Calculated properties

When the (001) face of orthorhombic lithium calcium antimonide (LiCaSb) (Pnma) (16.4-Å-thick slab) is calculated with DFT-PBEsol, the absorptance of the freestanding film at 589 nm is 13.77 % and the absorptance of the freestanding film at 193 nm is 16.10 %. We ran DFT-PBEsol on orthorhombic strontium cerium gold germanide (Sr2CeAu6Ge6) (Fmmm) and found that its enthalpy of formation is -0.53 eV per atom. When Mg6Ir (Cmcm) is calculated with r2SCAN+rVV10, the density of states within about 0.4 eV of the Fermi energy is 0.423 states/eV per atom. We ran DFT-r2SCAN on the (10-10) surface of MnIr3Al2 (P-3m1) (14.7 Å film) and found that its surface energy per unit area is 2.63 J/m2. We ran PET-OMAD-S (machine-learned potential) on Pb replacing Al (next to 8 Al and 4 Cu) in monoclinic Cu-Al compound CuAl7 (Cm) (on 1 of 42 sublattice sites) and found that its ΔE_sub is 1.36 eV. When double perovskite Ba2NiMoO6 is calculated with MACE-MPA-0 (machine-learned potential), the Voigt–Reuss–Hill shear modulus is 62.10 GPa, the E_Hill is 158.2 GPa, the C11 is 178.2 GPa, the C12 is 85.92 GPa, the C44 is 75.76 GPa and the polycrystalline Poisson's ratio ν (Hill average) is 0.274. We ran r2SCAN+rVV10 on a sheet of NaAlP2Se6 (C2) (2 layers) and found that its E_vac − E_CBM is 3.87 eV. When a (110)-oriented tetragonal Co-Pd-Ni compound Co2Pd2Ni surface (I4mm) (3.7-Å-thick slab) is calculated with HSEsol (remark: doubtful: it includes the strain energy of another functional's geometry), the surface energy per unit area is 1.71 J/m2. We ran BLYP on a neutral Zr interstitial in SnZr2MoS8 (C2/m) (24-atom cell, from the pure elements) and found that its E_form is -3.03 eV. When Sb replacing Mg in trigonal magnesium lanthanum copper phosphide (MgLaCuP2) (P3m1) (on 1 of 6 sublattice sites) is calculated with DFT-PBEsol, the ΔE_sub is 2.88 eV. We ran HISS on SrBi2O4 (C2/m) and found that its calculated width of the largest electronic gap close to EF is 4.231 eV and its calculated energy of the lowest unoccupied state relative to the highest occupied state is 4.231 eV. When the (100) face of tetragonal thallium indium bromide (Tl4InBr5) (I4/m) (20.7-Å-thick slab) is calculated with HSE12s+SOC, the calculated band gap is 2.56 eV. We ran DFT-r2SCAN on N replacing Se (site 4 of 5) in a sheet of ordered PtS0.75Se1.25 (doped with 10% nitrogen) and found that its thickness t measured between outermost atomic centres is 2.840 Å, its average nearest-neighbor distance at the 3-coordinate dopant site is 2.095 Å and its relative variation of the area per atom is -2.032 %. We ran DFT-PBEsol on a neutral Au-on-Ag antisite in tetragonal Mg-Au-Ag-Zn compound Mg2Au4AgZn (P4/mmm) (vs. pure elements, 32 atoms/cell) and found that its E_form is -0.11 eV. We ran DFT (LDA) on rhombohedral Al3GaSb3As (R3m) and found that its electron effective mass is 0.12 mₑ. We ran PBEsol+SOC on the (110) surface of MnRh2Ga (Fm-3m) (4.2 Å film) (remark: doubtful) and found that its density of states within about 0.2 eV of the Fermi energy is 0.957 states/eV per atom. When rhombohedral HgInPSe (R3m) is calculated with DFT-HSE06, the lattice parameter a is 4.238 Å and the c is 21.09 Å. When In substituting for Bi in Ni5GaBi (P4/mmm) (1 in 4) is calculated with DFT-HSE06, the ΔE_sub is 0.17 eV. When a neutral N vacancy (next to 6 Ti) in tetragonal HfTi3C2N2 (P4/mmm) (32-atom simulation cell) is calculated with vdW-DF3-opt2, the density of states within about 0.4 eV of the Fermi energy is 0.290 states/eV per atom. We ran r2SCAN+rVV10 on the (100) face of orthorhombic strontium gallium phosphide (SrGaP) (Pnma) (10.8-Å-thick slab) (remark: doubtful) and found that its E_vac − EF is 3.72 eV. When the (10-10) face of trigonal magnesium cadmium sulfide (MgCd2S3) (P-3m1) (6.5-Å-thick slab) is calculated with DFT-HSE06, the average nearest-neighbor distance is 2.435 Å, the film thickness measured between the outermost atomic centers is 5.218 Å and the smallest interatomic separation is 2.431 Å. When a free-standing 2D crystal of monoclinic ordered WS1.5Se0.5 (Cm) (2-layer slab) is calculated with r2SCAN+rVV10 (remark: doubtful), the ionization potential (IP) is 5.78 eV. We ran DFT-HSE06 on orthorhombic zinc telluride (ZnTe) (Pmmn) and found that its lattice parameter a is 4.335 Å, its b-axis lattice constant is 13.35 Å, its c is 6.524 Å, its mass per unit volume is 5.091 g cm⁻³, its average nearest-neighbor distance is 2.641 Å and its smallest interatomic separation is 2.631 Å. In the lab, ZnTe (cubic, F-43m) shows a density of 5.72 g/cm³ (298 K). We ran PET-OMat-S (machine-learned potential) on tetragonal zirconium nickel indium antimonide (Zr2Ni2InSb) (I-42d) and found that its bulk modulus B is 108 GPa.